Computed values

Formula & Space group & experimental value & Functional & Result \\
\hline
Pd$_{4}$ZnGa$_{2}$Al & P4/mmm, tetragonal & - & PBE & calculated density 9.28 g cm⁻³; formation energy with respect to competing phases 51 meV atom⁻¹; energy of cohesion 3.72 eV/atom; density of states at the Fermi energy 0.37 per eV per atom \\
AcPdCu4 & Cmmm & - & r2SCAN & calculated density 9.80 g cm⁻³; formation energy with respect to competing phases 1 meV atom⁻¹; energy of cohesion 4.16 eV/atom; density of states at the Fermi energy 0.41 per eV per atom \\
Tl$_{2}$Cu$_{2}$SiSe$_{4}$ & Ibam, orthorhombic & - & r2SCAN+rVV10 & calculated density 7.01 g cm⁻³; formation energy with respect to competing phases 7 meV atom⁻¹; energy of cohesion 3.59 eV/atom \\
Mg$_{2}$PtSi & P6$_{3}$/mmc, hexagonal & - & r2SCAN+rVV10 & calculated density 6.74 g cm⁻³; formation energy with respect to competing phases -17 meV atom⁻¹; energy of cohesion 4.29 eV/atom; density of states at the Fermi energy 0.20 per eV per atom \\
Li$_{2}$Ac$_{3}$Rh$_{7}$ & P6$_{3}$/mmc, hexagonal & - & r2SCAN & calculated density 10.52 g cm⁻³; energy of cohesion 4.78 eV/atom; density of states at the Fermi energy 0.69 per eV per atom \\
ScCo6P4 & P-6m2 & - & r2SCAN & calculated density 6.99 g cm⁻³; energy of cohesion 4.89 eV/atom; density of states at the Fermi energy 0.07 per eV per atom \\
Th$_{2}$As$_{2}$N & Cmcm, orthorhombic & - & r2SCAN & calculated density 9.05 g cm⁻³; formation energy with respect to competing phases 210 meV atom⁻¹; energy of cohesion 5.91 eV/atom; density of states at the Fermi energy 0.35 per eV per atom \\
CuAlTe$_{2}$ & P-4m2, tetragonal & CuAlTe2 (chalcopyrite, I-42d): density 5.5 g/cm³ & r2SCAN+D4 & calculated density 5.40 g cm⁻³ \\
BaPtGe & P2$_{1}$3, cubic & - & r2SCAN & calculated density 8.59 g cm⁻³; formation energy with respect to competing phases -177 meV atom⁻¹; energy of cohesion 4.89 eV/atom; density of states at the Fermi energy 0.21 per eV per atom \\
KAlS$_{2}$ & I4/mcm, tetragonal & - & r2SCAN & calculated density 2.35 g cm⁻³; formation energy with respect to competing phases 53 meV atom⁻¹; energy of cohesion 4.06 eV/atom \\
NdCoAl$_{4}$ & Pmma, orthorhombic & - & r2SCAN & calculated density 4.91 g cm⁻³; formation energy with respect to competing phases -2 meV atom⁻¹; density of states at the Fermi energy 0.25 per eV per atom \\
LiCuTa2O6 & #146 & - & r2SCAN & calculated density 8.14 g cm⁻³; formation energy with respect to competing phases 52 meV atom⁻¹; energy of cohesion 6.43 eV/atom \\
Pr$_{2}$YPt$_{2}$ & C2/m, monoclinic & - & r2SCAN & calculated density 9.47 g cm⁻³; formation energy with respect to competing phases 33 meV atom⁻¹; density of states at the Fermi energy 0.74 per eV per atom \\
TiS & P-6m2 & TiS (rhombohedral, high temperature form): density 4.5 g/cm³ & r2SCAN & calculated density 4.47 g cm⁻³; formation energy with respect to competing phases -124 meV atom⁻¹; energy of cohesion 5.47 eV/atom; density of states at the Fermi energy 0.15 per eV per atom \\
Nowotny–Juza LiCdAs & - & - & r2SCAN+rVV10 & calculated density 5.29 g cm⁻³; formation energy with respect to competing phases -74 meV atom⁻¹; energy of cohesion 2.58 eV/atom \\
PbThSi$_{2}$O$_{8}$ & I-4m2, tetragonal & - & r2SCAN+rVV10 & calculated density 6.82 g cm⁻³; formation energy with respect to competing phases 101 meV atom⁻¹; energy of cohesion 6.24 eV/atom \\
KScS2 & R-3m & - & PBE & calculated density 2.64 g cm⁻³; energy of cohesion 4.55 eV/atom \\
B3 AlAs & - & density 3.76 g/cm³ (cubic, 300 K), cohesive energy 178.1 kcal/mol, or 3.862 eV per atom (atomization energy per formula unit) & r2SCAN+rVV10 & calculated density 3.72 g cm⁻³; formation energy with respect to competing phases -608 meV atom⁻¹; energy of cohesion 4.01 eV/atom \\
LuSF & P-3m1, trigonal & LuSF (hexagonal β, P63/mmc): density 6.73 g/cm³ (X-ray density) & r2SCAN & calculated density 6.83 g cm⁻³; formation energy with respect to competing phases 15 meV atom⁻¹; energy of cohesion 5.95 eV/atom \\
TbRhIn & P-62m, hexagonal & - & r2SCAN & calculated density 9.86 g cm⁻³; formation energy with respect to competing phases 7 meV atom⁻¹; density of states at the Fermi energy 0.56 per eV per atom \\
CaRu$_{3}$Rh$_{3}$P$_{4}$ & P-6m2, hexagonal & - & r2SCAN & calculated density 8.41 g cm⁻³; formation energy with respect to competing phases 13 meV atom⁻¹; energy of cohesion 5.49 eV/atom; density of states at the Fermi energy 0.29 per eV per atom \\
Th2ZrIr3Sn3 & Amm2 & - & PBEsol & calculated density 13.01 g cm⁻³; density of states at the Fermi energy 0.25 per eV per atom \\
Si-wadeite (K$_{2}$Si$_{4}$O$_{9}$) & - & K2Si4O9 (phase not stated): density 2.335 g/cm³ & r2SCAN & calculated density 3.07 g cm⁻³; formation energy with respect to competing phases -6 meV atom⁻¹; energy of cohesion 5.93 eV/atom \\
SnTa$_{2}$O$_{6}$ & C2/c, monoclinic & - & r2SCAN & calculated density 8.20 g cm⁻³; formation energy with respect to competing phases -28 meV atom⁻¹; energy of cohesion 6.77 eV/atom \\